Calculations on HfN$_{6}$Nb$_{3}$V$_{2}$ in P3m1 with GGA-PBEsol yield an average DOS within approximately ±0.4 eV of the Fermi level of 0.337 states/eV per atom, a G$_{VRH}$ of 188.9 GPa, a VRH-averaged elastic modulus E of 474.4 GPa, an elastic tensor component C$_{11}$ of 584.0 GPa, an elastic tensor component C$_{12}$ of 193.5 GPa and an elastic tensor component C$_{13}$ of 176.9 GPa.
Calculations on Ag$_{5}$CuHf$_{6}$ in Cmm2 with DFT-LDA yield an average DOS within approximately ±0.4 eV of the Fermi level of 0.520 states/eV per atom.
Calculations on Al$_{2}$Co$_{2}$GaSi in Imma with GAM yield an average DOS within approximately ±0.4 eV of the Fermi level of 0.508 states/eV per atom and a maximum spin magnetic moment on a single atom of 0.000 μ_B.
With r²SCAN, we obtain for As$_{2}$Mo$_{3}$P in R32 an average DOS within approximately ±0.4 eV of the Fermi level of 0.435 states/eV per atom, a G$_{VRH}$ of 123.3 GPa, a VRH-averaged elastic modulus E of 308.4 GPa, a maximum phonon frequency at Γ (simulation cell) of 359.2 cm-1, an energy of mixing ΔE$_{mix}$ (reference states: MoP and MoAs, both in space group P-6m2) of 17.61 meV per atom and a Hill-averaged Poisson ratio of 0.251.
With r²SCAN, we obtain for GeNb$_{2}$SnZr$_{2}$ in Cmcm an average DOS within approximately ±0.4 eV of the Fermi level of 0.544 states/eV per atom and a maximum phonon frequency at Γ (simulation cell) of 267.9 cm-1.
With rev-vdW-DF2, we obtain for Hf$_{2}$Se$_{8}$SnZr in C2/m an average DOS within approximately ±0.4 eV of the Fermi level of 0.219 states/eV per atom.
With HSE, we obtain for Lu$_{3}$P$_{6}$YZr$_{2}$ in Amm2 ((010) biaxial strain, ε = +1.5%) an average DOS within approximately ±0.4 eV of the Fermi level of 0.223 states/eV per atom, a strain energy of 7.816 meV per atom and an average in-plane stress (tensile positive) of 3.980 GPa.
Calculations on TiTaVC2 in C2 with vdW-DF-cx yield an average DOS within approximately ±0.4 eV of the Fermi level of 0.490 states/eV per atom and an energy of mixing ΔE$_{mix}$ (reference states: TiTa$_{2}$C$_{2}$ and TiV$_{2}$C$_{2}$, both in space group Immm) of 37.14 meV per atom.
With HSE, we obtain for In$_{3}$PdPt$_{2}$Zn$_{3}$Zr$_{3}$ in Imm2 an average DOS within approximately ±0.4 eV of the Fermi level of 0.308 states/eV per atom.
Calculations on B$_{8}$LuSc$_{3}$ in P6/mmm with r²SCAN yield an average DOS within approximately ±0.4 eV of the Fermi level of 0.270 states/eV per atom and an energy of mixing ΔE$_{mix}$ (reference states: ScB$_{2}$ and LuB$_{2}$, both in space group P6/mmm) of 6.161 meV per atom.
Calculations on As$_{2}$CrHf in P-3m1 ((0001) biaxial strain, ε = +1%) with SCAN yield an average DOS within approximately ±0.4 eV of the Fermi level of 0.427 states/eV per atom and a maximum spin magnetic moment on a single atom of 3.254 μ_B.
With WC, we obtain for AsPRh$_{3}$ in I2$_{1}$2$_{1}$2$_{1}$ an average DOS within approximately ±0.4 eV of the Fermi level of 0.564 states/eV per atom.